Crystal & Case & Method & Remark & Result \\
\hline
amorphous In-Ga oxide (In:Ga = 2:1) & In atom (bonded to 5 O and 1 H; to 6 O without the defect; 2.02 Å from the defect) at an O vacancy holding one H (charge +1; as H on metal; the missing O was bonded to 3 In and 1 Ga; nearest metals In at 2.2 Å, In at 2.2 Å, In at 2.2 Å, Ga at 2.3 Å and Ga at 4.0 Å) & r2SCAN & such values missed their lab check, which had only other elements; a learned potential made the glass & quadrupole coupling C_Q of ¹¹⁵In 141 MHz; field-gradient asymmetry η 0.86 \\
non-crystalline In-Zn oxide of metal composition In:Zn = 2:1 & In atom (bonded to 5 O; 2.71 Å from the defect) at interstitial H (charge -1; as H on metal; nearest metals Zn at 1.6 Å, Zn at 2.4 Å, In at 2.7 Å, In at 3.3 Å and In at 3.4 Å) & r2SCAN & such values missed their lab check, which had only other elements; a learned potential made the glass; usually not the lowest form at this charge; the sign means little, as η is near 1 & quadrupole coupling C_Q of ¹¹⁵In 223 MHz; field-gradient asymmetry η 0.92 \\
a-InGaZnO (In:Ga:Zn = 2:3:1) & In atom (bonded to 5 O; to 6 O without the defect; 2.55 Å from the defect) at an O vacancy holding two H (charge +2; as one H on metal and a hydroxyl; the missing O was bonded to 2 In and 1 Ga; nearest metals Ga at 1.8 Å, In at 2.1 Å, In at 2.5 Å, Ga at 2.9 Å and Zn at 3.1 Å) & LAK on r²SCAN geometries & such values missed their lab check, which had only other elements; a learned potential made the glass & quadrupole coupling C_Q of ¹¹⁵In 251 MHz \\
non-crystalline In-Zn oxide of metal composition In:Zn = 5:1 & In atom (bonded to 5 O; 3.26 Å from the defect) at interstitial H (charge -1; as H on metal; nearest metals In at 1.7 Å, In at 2.5 Å, In at 3.1 Å, In at 3.3 Å and In at 3.4 Å) & HSE06 on r²SCAN geometries & such values missed their lab check, which had only other elements; a learned potential made the glass; usually not the lowest form at this charge; includes a lasting rearrangement of the glass & quadrupole coupling C_Q of ¹¹⁵In -220 MHz \\
non-crystalline In-Ga oxide of metal composition In:Ga = 3:1 & In atom (bonded to 6 O at 2.12 to 2.19 Å), quenched structure 6, no defects & HSE06 on r²SCAN geometries & such values missed their lab check, which had only other elements; a learned potential made the glass & quadrupole coupling C_Q of ¹¹⁵In 106 MHz \\